When a surface As atom (bonded to 2 Ga and In, and to F of the adsorbate; 0.6 Å below the adsorbate-free surface's top heavy atom) beside reacted XeF2 (split into Xe (with no bond to the surface), F (on Ga) and F (on As)) on bare In0.5Ga0.5As(110) (coverage 0.69 per nm²) is calculated with r2SCAN ΔSCF on r2SCAN+rVV10 geometries (remark: its lab check passed, but had no case like this; the alloy is an ordered stand-in; its calibration, in a metal, may not carry over; other products may be lower), the core-level As 3d5/2 binding energy (from the vacuum level of the adsorbate-free surface, calibrated to one measured line) is 46.90 eV.
We ran r2SCAN ΔSCF on r2SCAN+rVV10 geometries on a surface As atom (bonded to 2 Ga, and to O of the adsorbate; 0.2 Å above the adsorbate-free surface's top heavy atom) beside adsorbed atomic O on bare GaAs(110) surface (coverage 0.74 per nm²) (remark: its lab check passed, but had no case like this; its calibration, in a metal, may not carry over; a bond of the surface opens) and found that its core-level As 3d5/2 binding energy (from the vacuum level of the adsorbate-free surface, calibrated to one measured line) is 46.25 eV.
When a surface As atom (bonded to H and 3 In; 0.3 Å below the adsorbate-free surface's top heavy atom) beside the adsorbed product of the step N2H4 → NHNH2* + H* (N2H4 dissociates at a bond to H) on bare InAs(110) surface (coverage 0.64 per nm²) is calculated with HSE06 ΔSCF on r2SCAN+rVV10 geometries (remark: its lab check passed, but had no case like this; its calibration, in a metal, may not carry over; the product may have lower forms), the core-level As 3d5/2 binding energy (from the vacuum level of the adsorbate-free surface, calibrated to one measured line) is 46.03 eV.